Formula  Space group  Theory  Remark  Result
Mn2Pt3  I4/mmm  DFT-PBEsol  not the ground state  elastic stiffness coefficient c13 176.3 GPa; elastic stiffness coefficient c33 271.8 GPa; elastic stiffness coefficient c44 101.2 GPa; largest on-site spin moment 3.646 Bohr magnetons; VRH Poisson's ratio 0.333; polycrystalline longitudinal elastic wave velocity vl 4.168 km s⁻¹
MgHgTe2  P3m1  SG4  -  elastic stiffness coefficient c13 26.50 GPa; elastic stiffness coefficient c33 60.72 GPa; elastic stiffness coefficient c44 9.55 GPa; VRH Poisson's ratio 0.364; polycrystalline longitudinal elastic wave velocity vl 3.029 km s⁻¹; transverse wave speed cT in a polycrystalline solid 1.401 km s⁻¹
Sc4ZnP4S  R3m, rhombohedral  DFT-PBEsol  -  elastic stiffness coefficient c13 56.67 GPa; elastic stiffness coefficient c33 104.8 GPa; elastic stiffness coefficient c44 1.54 GPa; VRH Poisson's ratio 0.454
GaPt2Mg  I4/mmm, tetragonal  DFT-HSE06  -  elastic stiffness coefficient c13 126.4 GPa; elastic stiffness coefficient c33 238.2 GPa; elastic stiffness coefficient c44 78.44 GPa; VRH Poisson's ratio 0.323; polycrystalline longitudinal elastic wave velocity vl 4.391 km s⁻¹; transverse wave speed cT in a polycrystalline solid 2.244 km s⁻¹
Al3P2As  P3m1, trigonal  DFT-PBEsol  -  elastic stiffness coefficient c13 43.63 GPa; elastic stiffness coefficient c33 157.8 GPa; elastic stiffness coefficient c44 38.54 GPa; VRH Poisson's ratio 0.273; hardness (Vickers, empirical estimate) 6.617 GPa; polycrystalline longitudinal elastic wave velocity vl 7.025 km s⁻¹
Zn7HgTe8  P3m1, trigonal  DFT-PBEsol  -  elastic stiffness coefficient c13 28.86 GPa; elastic stiffness coefficient c33 92.00 GPa; elastic stiffness coefficient c44 19.19 GPa; VRH Poisson's ratio 0.302; polycrystalline longitudinal elastic wave velocity vl 3.593 km s⁻¹; transverse wave speed cT in a polycrystalline solid 1.913 km s⁻¹
ZrRh2Ga  I4/mmm  DFT-PBEsol  -  elastic stiffness coefficient c13 172.4 GPa; elastic stiffness coefficient c33 270.0 GPa; elastic stiffness coefficient c44 84.82 GPa; Drude plasma frequency for light polarized along c 7.803 eV; direction-averaged ρλ 15.32 10⁻¹⁶ Ω m²; ρλ figure of merit for c-axis transport 5.783 10⁻¹⁶ Ω m²
Ca3SrS4  P4/mmm, tetragonal  DFT-HSE06  -  elastic stiffness coefficient c13 23.01 GPa; elastic stiffness coefficient c33 126.7 GPa; elastic stiffness coefficient c44 32.97 GPa; VRH Poisson's ratio 0.221; polycrystalline longitudinal elastic wave velocity vl 6.187 km s⁻¹; transverse wave speed cT in a polycrystalline solid 3.705 km s⁻¹
Hf2WSb  P4/mmm  DFT-PBEsol  -  elastic stiffness coefficient c13 103.5 GPa; elastic stiffness coefficient c33 239.4 GPa; elastic stiffness coefficient c44 73.46 GPa; isotropically averaged Drude plasma energy 4.730 eV; ab-plane unscreened plasma frequency 4.018 eV; Drude plasma frequency for light polarized along c 5.901 eV
RhMoZrHf  P4mm, tetragonal  DFT-PBEsol  -  elastic stiffness coefficient c13 122.1 GPa; elastic stiffness coefficient c33 285.3 GPa; elastic stiffness coefficient c44 60.33 GPa; VRH Poisson's ratio 0.358; polycrystalline longitudinal elastic wave velocity vl 4.764 km s⁻¹; transverse wave speed cT in a polycrystalline solid 2.240 km s⁻¹
TiV2Mn3  P4/mmm  DFT-PBEsol  -  elastic stiffness coefficient c13 120.6 GPa; elastic stiffness coefficient c33 444.8 GPa; elastic stiffness coefficient c44 74.63 GPa; largest on-site spin moment 0.377 Bohr magnetons; VRH Poisson's ratio 0.304; polycrystalline longitudinal elastic wave velocity vl 7.128 km s⁻¹
Ca4AsSbO  I4mm, tetragonal  DFT-PBEsol  -  elastic stiffness coefficient c13 27.97 GPa; elastic stiffness coefficient c33 85.88 GPa; elastic stiffness coefficient c44 33.04 GPa; VRH Poisson's ratio 0.220; polycrystalline longitudinal elastic wave velocity vl 5.258 km s⁻¹; transverse wave speed cT in a polycrystalline solid 3.152 km s⁻¹
HfScN2  R-3m, rhombohedral  DFT-PBEsol  -  elastic stiffness coefficient c13 131.0 GPa; elastic stiffness coefficient c33 464.6 GPa; elastic stiffness coefficient c44 192.8 GPa; isotropically averaged Drude plasma energy 6.783 eV; ab-plane unscreened plasma frequency 6.771 eV; Drude plasma frequency for light polarized along c 6.809 eV
MgCaAsBr  P4/nmm, tetragonal  DFT-PBEsol  -  elastic stiffness coefficient c13 25.52 GPa; elastic stiffness coefficient c33 49.08 GPa; elastic stiffness coefficient c44 1.61 GPa; VRH Poisson's ratio 0.395
InZnY2  P4/mmm, tetragonal  HISS  -  elastic stiffness coefficient c13 49.15 GPa; elastic stiffness coefficient c33 97.26 GPa; elastic stiffness coefficient c44 62.42 GPa; VRH Poisson's ratio 0.232; polycrystalline longitudinal elastic wave velocity vl 4.457 km s⁻¹; transverse wave speed cT in a polycrystalline solid 2.632 km s⁻¹
Zn2NiSi  I4/mmm, tetragonal  DFT-PBEsol  -  elastic stiffness coefficient c13 90.33 GPa; elastic stiffness coefficient c33 230.3 GPa; elastic stiffness coefficient c44 34.58 GPa; VRH Poisson's ratio 0.372; polycrystalline longitudinal elastic wave velocity vl 5.130 km s⁻¹; transverse wave speed cT in a polycrystalline solid 2.313 km s⁻¹
Al5InAs3Sb3  P3m1, trigonal  DFT-PBEsol  -  elastic stiffness coefficient c13 32.26 GPa; elastic stiffness coefficient c33 114.3 GPa; elastic stiffness coefficient c44 27.51 GPa; VRH Poisson's ratio 0.275; hardness (Vickers, empirical estimate) 4.704 GPa; polycrystalline longitudinal elastic wave velocity vl 4.810 km s⁻¹
Ba2MgS2Br2  I4/mmm  DFT-PBEsol  -  elastic stiffness coefficient c13 21.22 GPa; elastic stiffness coefficient c33 68.85 GPa; elastic stiffness coefficient c44 10.92 GPa; VRH Poisson's ratio 0.294; polycrystalline longitudinal elastic wave velocity vl 3.853 km s⁻¹; transverse wave speed cT in a polycrystalline solid 2.080 km s⁻¹
Co5Fe4  I4/mmm, tetragonal  DFT-PBEsol  -  elastic stiffness coefficient c13 183.2 GPa; elastic stiffness coefficient c33 241.2 GPa; elastic stiffness coefficient c44 149.9 GPa; largest on-site spin moment 2.537 Bohr magnetons; VRH Poisson's ratio 0.325; polycrystalline longitudinal elastic wave velocity vl 5.998 km s⁻¹
Re2Ta2S7Se  P3m1, trigonal  rVV10  -  elastic stiffness coefficient c13 13.75 GPa; elastic stiffness coefficient c33 62.11 GPa; elastic stiffness coefficient c44 10.31 GPa; largest on-site spin moment 0.311 Bohr magnetons; VRH Poisson's ratio 0.321
CdHgZn3S5  R3m  DFT-PBEsol  -  elastic stiffness coefficient c13 48.10 GPa; elastic stiffness coefficient c33 129.4 GPa; elastic stiffness coefficient c44 21.60 GPa; VRH Poisson's ratio 0.340; polycrystalline longitudinal elastic wave velocity vl 4.435 km s⁻¹; transverse wave speed cT in a polycrystalline solid 2.182 km s⁻¹
ReKCl6  R-3, rhombohedral  DFT-PBEsol  -  elastic stiffness coefficient c13 9.99 GPa; elastic stiffness coefficient c33 28.08 GPa; elastic stiffness coefficient c44 7.92 GPa; largest on-site spin moment 1.254 Bohr magnetons; VRH Poisson's ratio 0.319; polycrystalline longitudinal elastic wave velocity vl 2.242 km s⁻¹
CuLaSc2  P4mm, tetragonal  DFT-PBEsol  -  elastic stiffness coefficient c13 48.94 GPa; elastic stiffness coefficient c33 63.08 GPa; elastic stiffness coefficient c44 28.26 GPa; isotropically averaged Drude plasma energy 3.042 eV; ab-plane unscreened plasma frequency 3.462 eV; Drude plasma frequency for light polarized along c 1.948 eV
CuRh2Mo  I4/mmm, tetragonal  DFT-r2SCAN  -  elastic stiffness coefficient c13 218.3 GPa; elastic stiffness coefficient c33 380.7 GPa; elastic stiffness coefficient c44 130.8 GPa; VRH Poisson's ratio 0.322; polycrystalline longitudinal elastic wave velocity vl 6.019 km s⁻¹; transverse wave speed cT in a polycrystalline solid 3.083 km s⁻¹
VAg3S3Se  R3m, rhombohedral  DFT-PBEsol  -  elastic stiffness coefficient c13 23.22 GPa; elastic stiffness coefficient c33 36.34 GPa; elastic stiffness coefficient c44 16.07 GPa; VRH Poisson's ratio 0.322; polycrystalline longitudinal elastic wave velocity vl 3.173 km s⁻¹; transverse wave speed cT in a polycrystalline solid 1.625 km s⁻¹
KTlPb2Br6  R3  DFT-PBEsol  -  elastic stiffness coefficient c13 17.78 GPa; elastic stiffness coefficient c33 20.40 GPa; elastic stiffness coefficient c44 7.30 GPa; VRH Poisson's ratio 0.390; polycrystalline longitudinal elastic wave velocity vl 2.308 km s⁻¹; transverse wave speed cT in a polycrystalline solid 0.980 km s⁻¹
Sn3Si5  I-42m, tetragonal  DFT-PBEsol  -  elastic stiffness coefficient c13 48.10 GPa; elastic stiffness coefficient c33 109.6 GPa; elastic stiffness coefficient c44 52.52 GPa; VRH Poisson's ratio 0.243; hardness (Vickers, empirical estimate) 6.424 GPa; polycrystalline longitudinal elastic wave velocity vl 5.511 km s⁻¹
Al2InAs2Sb  P3m1, trigonal  PBEsol+D3  -  elastic stiffness coefficient c13 34.73 GPa; elastic stiffness coefficient c33 119.6 GPa; elastic stiffness coefficient c44 26.52 GPa; VRH Poisson's ratio 0.287; hardness (Vickers, empirical estimate) 4.654 GPa; polycrystalline longitudinal elastic wave velocity vl 4.732 km s⁻¹
ZnMgSe2  R3m, rhombohedral  DFT-PBEsol  -  elastic stiffness coefficient c13 35.96 GPa; elastic stiffness coefficient c33 97.32 GPa; elastic stiffness coefficient c44 15.81 GPa; VRH Poisson's ratio 0.340; polycrystalline longitudinal elastic wave velocity vl 4.387 km s⁻¹; transverse wave speed cT in a polycrystalline solid 2.158 km s⁻¹
VWS3Te  P3m1, trigonal  rVV10  -  elastic stiffness coefficient c13 12.09 GPa; elastic stiffness coefficient c33 56.86 GPa; elastic stiffness coefficient c44 10.13 GPa; largest on-site spin moment 0.669 Bohr magnetons; VRH Poisson's ratio 0.269
LaKGeF6  P3, trigonal  DFT-PBEsol  -  elastic stiffness coefficient c13 28.35 GPa; elastic stiffness coefficient c33 95.66 GPa; elastic stiffness coefficient c44 18.75 GPa; VRH Poisson's ratio 0.290; polycrystalline longitudinal elastic wave velocity vl 3.991 km s⁻¹; transverse wave speed cT in a polycrystalline solid 2.169 km s⁻¹
HgLiSBr  P3m1, trigonal  DFT-PBEsol  -  elastic stiffness coefficient c13 21.22 GPa; elastic stiffness coefficient c33 43.58 GPa; elastic stiffness coefficient c44 6.93 GPa; VRH Poisson's ratio 0.369; polycrystalline longitudinal elastic wave velocity vl 3.093 km s⁻¹; transverse wave speed cT in a polycrystalline solid 1.410 km s⁻¹